First-principles data

1. isolated (01-11)-oriented La2O3 film with 6 cation layers, taken from the hexagonal P-3m1 structure, each face with 1 O swapped for 2 Cl apiece per 55 Å² cell, 2 × 1 lateral supercell, indexing cell 3.9 × 3.9 × 6.1 Å: r2SCAN+rVV10 (remark: not checked against measurements) average bond length of 4-fold coordinated surface O 2.44 Å, average Bader charge on surface O atoms bonded to 4 cations -1.37 e
2. Al(N(CH3)2)3 adsorbed on Al/Cu-terminated θ-CuAl2(101): detailed balance with unit sticking on r2SCAN+rVV10//rev-vdW-DF2 (remark: the same calculation in rev-vdW-DF2 missed its lab check on binding energies) log10 of the desorption rate constant in s⁻¹ at 200 °C -9.1, log10 of the desorption rate constant in s⁻¹ at 300 °C -4.2, log10 of the desorption rate constant in s⁻¹ at 400 °C -0.9
3. sulfur diffusion along the (11-24)[1-100] symmetric tilt grain boundary in hexagonal close-packed ruthenium: DFT (PBEsol) (remark: the same calculation in r2SCAN missed its lab check; may depend on the cell's width) migration energy of the S–vacancy pair on Ru sites along [22-4-3] 1.56 eV
4. bare ZrO2(001) (monoclinic, rearranged, 5.6 O replaced per nm², 2 F added per O removed), reaction O(surface) + 2 HF(g) → 2 F(surface) + H2O(g), in-plane supercell area: 1.07 nm2: r2SCAN+rVV10 (remark: not checked against measurements) mean energy of reaction for building up this coverage from zero -2.44 eV, average reaction energy from 2.8 per nm² to this coverage -2.04 eV
5. HCHO* → CH2* + O* on acac-precovered Rh(111) (1.9 acac/nm²), 1.57 nm² cell, acac: acetylacetonate: r2SCAN+rVV10//rev-vdW-DF2 (remark: the same calculation in rev-vdW-DF2 missed its lab check on clean surfaces' barriers; any barrier to entering the layer is left out; the slab's lower magnetic state isn't used) ETS − E(gas-phase reactant) -0.20 eV
6. aminated monoclinic HfO2(001), with 3.8 bridging NH2 and 3.8 bridging OH per nm², C atom (in CHO2; bonded to H and 2 O) of reacted HCOOH (split into CHO2 (on Hf) and H (on N)), coverage 0.95 per nm²: r2SCAN ΔSCF on r2SCAN+rVV10 geometries (remark: its lab check passed, but had no case like this; the surface is metastable, as it has a lower form; other products may be lower; less sure, as electrons probably drifted into a level that the hole pulls down) binding energy Eb of the carbon 1s level with respect to the vacuum level of the surface without adsorbates (calibrated to one measured line) 293.55 eV
7. adsorbate-free Co(0001), surface Co atom (bonded to 9 Co, and to Cl and Sn of the adsorbate; 0.1 Å above the adsorbate-free surface's top heavy atom) beside reacted SnCl4 (split into Sn (on Co) and 4 × Cl (on Co)), areal coverage of 1.19 per square nanometer: PBEsol ΔSCF on r2SCAN+rVV10 geometries (remark: its lab check passed, but had no case like this; other products may be lower; about the mean of a spin-split line) Co 2p3/2 core-level shift with respect to the substrate line -0.22 eV
8. bare GaAs(110), C atom (in C4H10Ga; bonded to 2 H, C and Ga; one of 2 alike) of reacted GaEt3 (split into C4H10Ga (on As) and C2H5 (on Ga)), coverage 0.74 per nm²: PBEsol ΔSCF on r2SCAN+rVV10 geometries (remark: not checked against measurements; other products may be lower) core-level binding-energy shift of C 1s with respect to C bonded to 2 H, C and Ga in GaEt3 vapor -0.70 eV
9. gas-phase DEA pathway of Cr(CO)4(N2) with Cr(CO)3(N2)⁻ as the ionic fragment and CO as the neutral fragment: r2SCAN-D4//ωB97X-D3(BJ) (remark: not checked against measurements; the double hybrid and the other functionals disagree) thermochemical threshold at 0 K -0.11 eV
10. 4H-SiC (P63mc), O on C's site next to Sc on Si's site, on the hexagonal site of C and the quasi-cubic site of Si, net spin 1 μB at charge 0 and 0 μB at charge -1: HSE06 hybrid DFT (remark: such values missed their lab check) emission linewidth at 0 K for hole capture by the -1 charge state 0.46 eV
11. single H trapped at an O vacancy in amorphous In–Ge–O with an In:Ge cation ratio of 5:1, average over sites: r2SCAN meta-GGA (remark: a learned potential made the glass; not checked against measurements; leaves out levels buried in the valence band, so may be too shallow; some of its traps are shallow in r2SCAN, and may ionise in a larger cell) occupied Kohn–Sham defect level relative to the CBM, q = -1 -0.11 eV
12. amorphous In2O3 (a-In2O3), O atom (bonded to 4 In; 3.34 Å from the defect) at interstitial H (charge -1; as a hydroxyl; nearest metals In at 2.6 Å, In at 2.7 Å, In at 2.7 Å, In at 2.9 Å and In at 2.9 Å): r2SCAN meta-GGA (remark: not checked against measurements; a learned potential made the glass; metals trap two of the electrons, and in HSE06 such forms are almost never as stable as charge +1; includes a lasting rearrangement of the glass; without the cell's charged background, about 0.2 eV higher per unit of positive charge; with the core hole its sign may differ) O 1s XPS binding energy shift (initial-state approximation) referenced to the mean of all O sites in the defect-free film -0.05 eV, defect-induced initial-state shift in the O 1s binding energy of the same atom -0.21 eV
13. cubic Zn4SeS3 (P-43m, cubic), Al at an interstitial site (Al_i), atomically ordered alloy: G₀W₀@r2SCAN + r2SCAN relaxation energies (remark: a lower state may be missing; the host's gap may be too narrow; the guest may have taken a host atom's site; not converged with the cell's size; not checked against measurements) transition level ε(+/-) measured from the VBM 3.16 eV
14. dissociation of adsorbed Si3H8 into adsorbed SiH3SiHSiH3 and H on PF3-precovered Ni/Si-terminated NiSi(111) (2.6 PF3/nm²), periodic surface cell of 1.16 square nanometres: rev-vdW-DF2 Si-H bond length in the transition state (breaking bond) 2.00 Å, magnitude of the imaginary frequency at the transition state in the rigid-slab approximation 481 1/cm, Bader charge on the adsorbate in the transition state (net) -0.04 e, zero-point energy correction to the forward activation energy -0.07 eV
15. diamond-cubic germanium, C-Bi pair (CGe–BiGe), most stable geometry for each charge state: DD-r2SCAN transition level ε(+/0) measured from the VBM 0.28 eV, ∂(ε(+1/0) − E_VBM)/∂P 13 meV/GPa, d[EC − ε(+1/0)]/dP 35 meV/GPa
16. product complex of the gas-phase ligand exchange NiCl2 + Al(N(CH3)2)3 → Ni(N(CH3)2)Cl + Al(N(CH3)2)2Cl, triplet state: ωB97X-V d(Ni–Cl) for the bond broken by the reaction 3.63 Å, Ni-Cl MBO (bond broken on reaction) 0.00, d(Al–N) for the bond broken by the reaction 1.93 Å, Al-N MBO (bond broken on reaction) 0.66, Ni-N bond distance (bond that forms during the reaction) 2.00 Å, Mayer bond order for the nickel–nitrogen bond established in the course of the reaction 0.59
17. Er-doped polar orthorhombic ZrO2 (Pca2₁) with Er on 6.25% of cation sites and charge-compensating vacancies on 1.56% of O sites, (001) epitaxial film, biaxial strain of 0%, alloy modelled by one Zr30Er2O63 SQS, spatially uniform switching where the spacer layers turn polar and the polar layers turn into spacers: r2SCAN+rVV10 (remark: this method missed its lab check; real films switch at far lower fields) intrinsic Ec from the steepest slope of the path (forward) 7.5 MV/cm, intrinsic switching field from the maximum slope of the energy path, backward 5.8 MV/cm
18. orthorhombic iridium monosilicide (IrSi) (Pnma, orthorhombic), Cl_i migration: r2SCAN meta-GGA (remark: not checked against measurements; the small cell strains the interstitial, raising its energy; the small cell strains the saddle, raising its energy) classical migration barrier in the [010] direction (no zero-point correction) 1.13 eV, energy barrier to diffusion along [010] with zero-point correction 1.10 eV
19. non-crystalline HfSiO4, reaction Si-O + CH3OH → Si-OCH3 + H-O of one molecule with one Si-O bond, lowest identified by screening such bonds: rev-vdW-DF2 on r2SCAN+rVV10 geometries (remark: the same calculation in r2SCAN+rVV10 missed its lab check on reaction energies; a learned potential made the glass; the search is unsure in glasses with a metal) E(product) − E(empty glass) − E(free molecule) -0.76 eV
20. gaseous IrClBr, name: bromochloroiridium: binary-encounter-Bethe (BEB) theory on G0W0 levels//ωB97X-D3(BJ) (remark: not checked against measurements) electron-impact total ionization cross section (TICS) at 70 eV 13.5 Å², electron-impact total ionization cross section (TICS) at 100 eV 12.9 Å², electron-impact total ionization cross section (TICS) at 200 eV 10.1 Å², electron-impact total ionization cross section (TICS) at 500 eV 5.84 Å², electron-impact total ionization cross section (TICS) at 1000 eV 3.52 Å²
21. alpha-quartz silicon(IV) oxide, Ir-for-Si substitution (IrSi), charge -2, spin 1/2, about C1 symmetry, nucleus: O with 1 Si at 1.58 Å and 1 Ir at 2.03 Å, 2.03 Å from the atom with the most spin: r2SCAN on HSE06 geometries (remark: in a test radical the isotropic part was over 25% off the all-electron value) a_iso(¹⁷O) -2.68 MHz, electron–nuclear dipolar coupling constant T for ¹⁷O (A∥ = A_iso + 2T) -4.30 MHz
22. (0001)-oriented beta-Si3N4 with surface concentrations of 6.0 NH2/nm2 and 6.0 NH/nm2, reaction N-Ti(NH2)2(NMe2)* + NH3 → N-Ti(NH2)3* + HNMe2 (co-reactant's ligand exchange; following N-H* + Ti(NMe2)4 → N-Ti(NMe2)3* + HNMe2 and then N-Ti(NMe2)3* + NH3 → N-Ti(NH2)(NMe2)2* + HNMe2 and then N-Ti(NH2)(NMe2)2* + NH3 → N-Ti(NH2)2(NMe2)* + HNMe2; the grafted Ti is bonded to one NH of the surface), computational cell spanning 1.50 nm^2: r2SCAN+rVV10 TS bond length of the new H-N bond 1.25 Å, TS bond length of the new Ti-N bond 2.22 Å, saddle-point distance R(N···H) of the bond broken in the reaction 1.36 Å, saddle-point distance R(Ti···N) of the bond broken in the reaction 2.11 Å, imaginary wavenumber of the transition state (lower limit) 1170 1/cm
23. amorphous In-Ga-Zn oxide (In:Ga:Zn = 4:1:1), O atom (bonded to 3 In at 2.08 to 2.13 Å), defect-free, quenched sample 5: r2SCAN with semicore states (remark: such values missed their lab check; a learned potential made the glass) ¹⁷O QCC (C_Q) 4.46 MHz
24. hafnium zirconate (HfZrO4) (Pc, monoclinic), H-Y pair (H_i–Y_Zr), polar orthorhombic phase, Hf and Zr in alternate (001) planes, charge +1, spin 1/2, about C1 symmetry, nucleus: O with 2 Hf at 2.10 to 2.15 Å, 1 O at 2.34 Å and 1 Y at 2.40 Å, with the most spin: r2SCAN on HSE06 geometries (remark: a lower, rearranged state exists) nuclear quadrupole coupling constant of ¹⁷O -8.70 MHz, Voronoi atomic spin population ρ 0.536 electrons